Task: estimate the HISS+SOC result for InTaSe4 (space group P2/c).
Answer: volume 24.6 Å³ per atom

Task: estimate the MACE-MPA-0 (machine-learned potential) result for CdZnS2 (space group P3m1) (+1% biaxial strain in the (0001) plane).
Answer: volume 23.4 Å³ per atom

Task: estimate the HSE06+BSE result for double perovskite Ba2LuTaO6 (remark: doubtful).
Answer: lowest direct exciton binding energy 0.531 eV and refractive index n at 589 nm with electron-hole interaction 2.202

Q: What does DFT (r2SCAN) give for LuSc5N6 (space group P-3m1)?
A: The volume is 11.7 Å³ per atom.

Q: What does vdW-DF-C09 give for TaRh2Ga (space group I4/mmm)?
A: The volume is 14.6 Å³ per atom.

Task: estimate the GFN1-xTB (tight binding) result for NaAg4Cl5 (space group I4/mmm) (+1.5% uniaxial strain along [001], other dimensions held).
Answer: elastic strain energy 1.293 meV atom⁻¹ and uniaxial stress (tension positive) 1.276 GPa

Q: What does DFT (PBEsol) give for TiCuGe (space group P4/nmm)?
A: The volume is 14.2 Å³ per atom.

Q: What does DFT (PBEsol) give for In4AlP4Sb (space group R3m)?
A: The isotropic shear modulus μ (Hill approximation) is 27.49 GPa, the E_VRH is 71.83 GPa, the second-order elastic constant C11 is 102.1 GPa, the second-order elastic constant C12 is 44.78 GPa, the second-order elastic constant C13 is 36.46 GPa and the second-order elastic constant C33 is 117.0 GPa.